Simulation summary

* barium strontium antimonide Ba$_{2}$SrSb$_{2}$ in #14: r²SCAN+rVV10 E$_{f}$ -1.24 eV atom⁻¹
* rubidium gold bromide Rb$_{2}$AuBr in #63: r²SCAN+rVV10 E$_{f}$ -1.10 eV atom⁻¹
* InSeF in #12: r²SCAN+rVV10 E$_{f}$ -1.60 eV atom⁻¹
* intermetallic La$_{2}$Pd$_{5}$Ga$_{4}$ in #69: r²SCAN E$_{f}$ -0.81 eV atom⁻¹
* Pt(NH$_{3}$)$_{4}$Cl$_{2}$·4NH$_{3}$ in #14: r²SCAN+rVV10 E$_{f}$ -0.47 eV atom⁻¹
* calcium yttrium zinc germanide Ca$_{2}$YZn$_{4}$Ge$_{4}$ in #71: r²SCAN E$_{f}$ -0.54 eV atom⁻¹
* La5Co2Cu5 in C2/m: r²SCAN E$_{f}$ -0.03 eV atom⁻¹
* intermetallic Ca$_{3}$Cu$_{4}$Ga$_{2}$ in #12: r²SCAN E$_{f}$ -0.24 eV atom⁻¹
* tantalum nickel silicide Ta$_{2}$Ni$_{3}$Si in #194: r²SCAN E$_{f}$ -0.51 eV atom⁻¹
* intermetallic NbCoGa$_{5}$ in #123: r²SCAN E$_{f}$ -0.21 eV atom⁻¹
* intermetallic CsRbMgSn in #38: r²SCAN E$_{f}$ -0.24 eV atom⁻¹
* Sc$_{6}$GaAs$_{2}$Se$_{3}$ in #12: r²SCAN E$_{f}$ -1.58 eV atom⁻¹
* Ta5Nb4Au2 in P-1: r²SCAN E$_{f}$ -0.03 eV atom⁻¹
* zirconium tin oxide Zr$_{6}$Sn$_{2}$O in #128: r²SCAN E$_{f}$ -0.93 eV atom⁻¹
* Sc3NiZn8 in R3m: r²SCAN E$_{f}$ -0.31 eV atom⁻¹
* barium calcium tin bromide BaCa$_{2}$SnBr$_{8}$ in #10: r²SCAN+rVV10 E$_{f}$ -1.93 eV atom⁻¹